[HSE] PbAgBi (No. 186), in the CdAgBi lattice: lowest zone-center optical phonon frequency (negative if imaginary) = 45.83 cm^-1
[GGA-PBEsol] GaAl2PSb2 (No. 156): lowest zone-center optical phonon frequency (negative if imaginary) = 43.75 cm^-1, average κ_L at room temperature = 16.23 W m⁻¹ K⁻¹, phonon thermal conductivity κ_ph in the plane normal to c at room temperature = 16.55 W m⁻¹ K⁻¹, c-axis component of the lattice thermal conductivity tensor at room temperature = 15.60 W m⁻¹ K⁻¹, isotopically pure lattice thermal conductivity κ_pure at room temperature, averaged over x, y and z = 16.49 W m⁻¹ K⁻¹
[PET-OMat-S (machine-learned potential)] Ga3PSb2 (No. 156), strained +1.5% in shear between [0001] and [11-20]: lowest zone-center optical phonon frequency (negative if imaginary) = 38.53 cm^-1
[rVV10] SnVS3Se (No. 156), in the SnTaS3Se lattice: lowest zone-center optical phonon frequency (negative if imaginary) = -176.9 cm^-1
[r²SCAN] RbKSe6At2 (No. 146): lowest zone-center optical phonon frequency (negative if imaginary) = 10.88 cm^-1
[GGA-PBEsol] MgGa2PbN4 (No. 121), in the MgGa2SnN4 lattice: lowest zone-center optical phonon frequency (negative if imaginary) = 135.4 cm^-1
[GAM] ScCuSe2 (No. 113), in the ScCuS2 lattice: lowest zone-center optical phonon frequency (negative if imaginary) = 58.49 cm^-1
[GGA-PBEsol] Zr2PdSb3 (No. 115): lowest zone-center optical phonon frequency (negative if imaginary) = 63.79 cm^-1
[MEAM (force field)] CoPd3 (No. 123), (001)-plane biaxial strain: +2%: lowest zone-center optical phonon frequency (negative if imaginary) = 111.9 cm^-1
[HSE] ScPt2Si2 (I4/mmm), on the lattice of ScNi2Si2: lowest zone-center optical phonon frequency (negative if imaginary) = 73.34 cm^-1
[PET-MAD-S 1.6 (machine-learned potential)] Sc4NbTe4 (No. 12), in the Sc4SbTe4 lattice: lowest zone-center optical phonon frequency (negative if imaginary) = 37.58 cm^-1
[r²SCAN] CaZn4S4Se (No. 160): lowest zone-center optical phonon frequency (negative if imaginary) = 14.99 cm^-1, direction-averaged optical dielectric constant = 5.226, zero-frequency electronic refractive index (directional average) = 2.286
[r²SCAN] CoSi (No. 62): lowest zone-center optical phonon frequency (negative if imaginary) = 153.1 cm^-1
[r²SCAN] chalcopyrite ZnSnN2: lowest zone-center optical phonon frequency (negative if imaginary) = 141.4 cm^-1
[HSE03] Y3Co2Ga (No. 123), (001)-plane biaxial strain: -2.25%: lowest zone-center optical phonon frequency (negative if imaginary) = 87.46 cm^-1
[GGA-PBEsol] ilmenite-type ZnGeO3 (No. 148): lowest zone-center optical phonon frequency (negative if imaginary) = 125.8 cm^-1, direction-averaged optical dielectric constant = 4.466, zero-frequency electronic refractive index (directional average) = 2.113
[r²SCAN+D3(BJ)-ATM] RbPdO6Br (No. 149), in the CsPdO6Br lattice: lowest zone-center optical phonon frequency (negative if imaginary) = 49.43 cm^-1, direction-averaged optical dielectric constant = 4.273, zero-frequency electronic refractive index (directional average) = 2.067
[rVV10] BiAsSe3 (No. 160), at p = 2 GPa: lowest zone-center optical phonon frequency (negative if imaginary) = 46.25 cm^-1
[GGA-PBEsol] TaRhPtZn (No. 119): lowest zone-center optical phonon frequency (negative if imaginary) = 132.0 cm^-1
[r²SCAN] Mg2ScTaO6 (R3): lowest zone-center optical phonon frequency (negative if imaginary) = 196.6 cm^-1, direction-averaged optical dielectric constant = 4.002, zero-frequency electronic refractive index (directional average) = 2.001, birefringence (n_e − n_o) = -0.030
[r²SCAN] Y2FeZnO6 (No. 148), in the La2FeZnO6 lattice (remark: doubtful): lowest zone-center optical phonon frequency (negative if imaginary) = -151.3 cm^-1
[rVV10] Sn2GeS3Se3 (P3m1): lowest zone-center optical phonon frequency (negative if imaginary) = 20.02 cm^-1
[GGA-PBEsol] TiIrMgAl (No. 216): lowest zone-center optical phonon frequency (negative if imaginary) = 174.4 cm^-1, average κ_L at room temperature = 10.07 W m⁻¹ K⁻¹, isotopically pure lattice thermal conductivity κ_pure at room temperature, averaged over x, y and z = 10.20 W m⁻¹ K⁻¹
[GGA-PBEsol] Ca2BiBr (No. 166), +1% axial strain in the [0001] direction: lowest zone-center optical phonon frequency (negative if imaginary) = 42.55 cm^-1
[r²SCAN] CoNi3Ag2 (No. 10): lowest zone-center optical phonon frequency (negative if imaginary) = 81.60 cm^-1
[r²SCAN] La2Ni4ZnGe3 (P-4m2): lowest zone-center optical phonon frequency (negative if imaginary) = 62.99 cm^-1
[GGA-PBEsol] FeP4 (C2221): lowest zone-center optical phonon frequency (negative if imaginary) = 175.2 cm^-1
[GGA-PBEsol] Sc5Nb2O12 (No. 12): lowest zone-center optical phonon frequency (negative if imaginary) = 95.16 cm^-1
[GGA-PBEsol] AuCu2SbS4 (I-42m), +2% uniaxial strain along [001]: lowest zone-center optical phonon frequency (negative if imaginary) = 13.15 cm^-1
[r²SCAN] KTaF6 (No. 225) (remark: doubtful: two programs disagree under PBEsol): lowest zone-center optical phonon frequency (negative if imaginary) = 14.78 cm^-1
[GGA-PBEsol] Sc3InY2N6 (Pmmm): lowest zone-center optical phonon frequency (negative if imaginary) = 47.80 cm^-1
[GGA-PBEsol] Ga3AlPAs3 (P3m1), -2% biaxial strain in the (0001) plane: lowest zone-center optical phonon frequency (negative if imaginary) = 48.02 cm^-1